Calculated properties

| Crystal | System | Functional | Remark | log₁₀ of the forward rate constant kf (s⁻¹) at 200 °C | log₁₀ of the forward rate constant kf (s⁻¹) at 300 °C | log₁₀ of the forward rate constant kf (s⁻¹) at 400 °C |
|---|---|---|---|---|---|---|
| reaction RuCp2* → Ru(cyclo[CCHCHCHCH])(Cp)* + H* on Al-terminated RuAl(100) precovered with 22.3 Ru per nm² | simulation cell of 1.61 nm² in the surface plane | harmonic transition-state theory on RPBE//rev-vdW-DF2 | an adsorbate's ring lies on the surface, and has nearly left its metal; it may split as it lands; the program warned about an electronic state; the search may have missed a lower arrangement of the layer; may be too fast, as any rise to the separated fragments isn't counted | 3.2 | 5.0 | 6.3 |